r2SCAN ΔSCF on r2SCAN+rVV10 geometries predicts that a C atom (bonded to 3 H and C; 2.8 Å above the adsorbate-free surface's top heavy atom; one of 2 alike) of intact adsorbed tBuCOOH on pristine TiN(100) (adsorbed at an areal density of 0.86/nm²) (remark: not checked against measurements; at best metastable, as a reacted form is lower) has an initial-state part of the C 1s shift (relative to C bonded to 3 H and C in gaseous tBuCOOH, after adding the adsorbate-free surface's work function) of -0.10 eV.
r2SCAN ΔSCF on r2SCAN+rVV10 geometries predicts that a C atom (bonded to H, C and N; one of 2 alike) of intact adsorbed imidazole on Si(100)-(2×1) with the dangling bond of every dimer atom saturated by one Cl (adsorbed at an areal density of 0.85/nm²) (remark: not checked against measurements; a bond of the surface opens) has an initial-state part of the C 1s shift (relative to C bonded to H, C and N in gaseous imidazole, 1.37 and 1.37 Å from its heavy neighbours) of 2.84 eV.
r2SCAN ΔSCF gives a carbon interstitial (C_i) in α-alumina (space group R-3c) (charge +2, atom: C with 3 O at 1.42 to 1.51 Å and 1 Al at 1.98 Å, part of the defect) (remark: such values missed their lab check; metastable, as the same atoms form a lower defect) an initial-state part of the C 1s shift (relative to C on Al's site at charge +1) of -2.72 eV.
r2SCAN ΔSCF on r2SCAN+rVV10 geometries gives a C atom (bonded to 3 H and N; one of 4 alike) of intact adsorbed SiH2(NMe2)2 on pristine NiAl(110) (adsorbed at an areal density of 1.08/nm²) (remark: not checked against measurements) an initial-state part of the C 1s shift (relative to C bonded to 3 H and N in gaseous SiH2(NMe2)2, after adding the adsorbate-free surface's work function) of 1.48 eV.
r2SCAN ΔSCF gives zirconium on the hafnium site next to carbon on the oxygen site (Zr_Hf–C_O) in monoclinic hafnium oxide (charge -2, on the O site with 4 Hf at 2.14 to 2.25 Å, atom: C with 1 Zr at 2.10 Å, 3 Hf at 2.10 to 2.16 Å and 3 O at 2.64 to 2.73 Å, part of the defect) (remark: such values missed their lab check) an initial-state part of the C 1s shift (relative to interstitial C at charge +4) of -10.80 eV.
r2SCAN ΔSCF on r2SCAN+rVV10 geometries predicts that a C atom (in C4H10AlO; bonded to 3 H and Al) of reacted AlMe2(OiPr) (split into C4H10AlO (on Mo and O) and CH3 (on Mo)) on Mo(110), with half a layer of O in threefold hollows (2×1) (coverage 0.89 per nm²) (remark: not checked against measurements; other products may be lower) has an initial-state part of the C 1s shift (relative to C bonded to 3 H and Al in gaseous AlMe2(OiPr), after adding the adsorbate-free surface's work function) of 1.23 eV.
r2SCAN ΔSCF on r2SCAN+rVV10 geometries predicts that a C atom (in C9H15Pt; bonded to 3 H and Pt; one of 3 alike) of the adsorbed product of the step Pt(MeCp)Me3 → C9H15Pt* + H* (Pt(MeCp)Me3 dissociates at a C-H bond of the ring's methyl) on Ru(0001) with a quarter monolayer of atomic oxygen adsorbed at hcp hollows in a (2×2) arrangement (adsorbed at an areal density of 0.99/nm²) (remark: not checked against measurements; the product may have lower forms) has an initial-state part of the C 1s shift (relative to C bonded to 3 H and Pt in gaseous Pt(MeCp)Me3, after adding the adsorbate-free surface's work function) of 1.38 eV.
r2SCAN ΔSCF on r2SCAN+rVV10 geometries predicts that a C atom (bonded to O and Co, and to O of the surface) of intact adsorbed CoCp(CO)2 on bare amorphous InGaZnO4 (coverage 0.86 per nm²) (remark: not checked against measurements; one small patch, and a learned potential made the glass; a bond of the surface opens) has an initial-state part of the C 1s shift (relative to C bonded to O and Co in gaseous CoCp(CO)2) of 1.91 eV.